DFT results

TlScTe2 (space group P63/mmc) by r²SCAN shifted to the HSE06 gap + spin-orbit coupling => refractive index at 589 nm (across c) 3.92, refractive index at 589 nm (along c) 4.00
monoclinic Li₃Fe₄CrO₈ (space group C2/m) by r²SCAN+U shifted to the HSE06 gap => refractive index at 589 nm (at 5° from a) 2.15, refractive index at 589 nm (nearly perpendicular to the ab plane) 2.25, refractive index at 589 nm (along b) 2.27
rhombohedral CaPb₃Br₈ (space group R3̄m) by r²SCAN+rVV10 shifted to the HSE06 gap => refractive index at 589 nm (across c) 2.21, refractive index at 589 nm (along c) 2.11
rhombohedral CeAgTeSe (space group R3̄m) by r²SCAN+rVV10 shifted to the HSE06 gap => refractive index at 589 nm (across c) 2.88, refractive index at 589 nm (along c) 2.85
trigonal WMo₂Se₆ (space group P3m1) by r²SCAN shifted to the HSE06 gap + spin-orbit coupling => refractive index at 589 nm (across c) 4.65, refractive index at 589 nm (along c) 3.25
CeNBr (space group P4/nmm) by r²SCAN+rVV10 shifted to the HSE06 gap => refractive index at 589 nm (across c) 3.25, refractive index at 589 nm (along c) 2.92
orthorhombic KCuAlF₆ (space group Pnma) by r²SCAN shifted to the HSE06 gap => refractive index at 589 nm (along a) 1.44, refractive index at 589 nm (along b) 1.40, refractive index at 589 nm (along c) 1.41
monoclinic SrCdP₂O₇ (space group P2₁/c) by r²SCAN shifted to the HSE06 gap => refractive index at 589 nm (nearly perpendicular to the ab plane) 1.65, refractive index at 589 nm (along b) 1.65, refractive index at 589 nm (at 9° from a) 1.66
LiSn2F5 (space group Cc) by r²SCAN shifted to the HSE06 gap => refractive index at 589 nm (nearly perpendicular to the ab plane) 1.81, refractive index at 589 nm (at 5° from a) 1.88, refractive index at 589 nm (along b) 1.90
orthorhombic NaLiSnBr₄ (space group Imma) by r²SCAN+rVV10 shifted to the HSE06 gap => refractive index at 589 nm (along a) 2.08, refractive index at 589 nm (along b) 2.09, refractive index at 589 nm (along c) 2.10
BaGaPaO5 (space group C2/c) by r²SCAN shifted to the HSE06 gap => refractive index at 589 nm (at 27° from a) 1.86, refractive index at 589 nm (at 50° from c) 1.89, refractive index at 589 nm (along b) 1.89
monoclinic CsHg₂Br₅ (space group P2₁/m) by r²SCAN+rVV10 shifted to the HSE06 gap => refractive index at 589 nm (along b) 1.94, refractive index at 589 nm (perpendicular to the ab plane) 2.05, refractive index at 589 nm (along a) 2.27
monoclinic CaPtF₅ (space group C2/c) by r²SCAN shifted to the HSE06 gap => refractive index at 589 nm (perpendicular to the bc plane) 1.58, refractive index at 589 nm (along b) 1.60, refractive index at 589 nm (along c) 2.43
tetragonal Cs₅Au₄I (space group P4/mmm) by r²SCAN shifted to the HSE06 gap + spin-orbit coupling => refractive index at 589 nm (across c) 2.66, refractive index at 589 nm (along c) 2.68
rhombohedral Ag₃TeS₃Cl (space group R3m) by r²SCAN+rVV10 shifted to the HSE06 gap => refractive index at 589 nm (across c) 2.84, refractive index at 589 nm (along c) 2.55
Mg5SnO4(BO3)2 (space group C2/m) by r²SCAN shifted to the HSE06 gap => refractive index at 589 nm (along b) 1.71, refractive index at 589 nm (perpendicular to the ab plane) 1.72, refractive index at 589 nm (along a) 1.73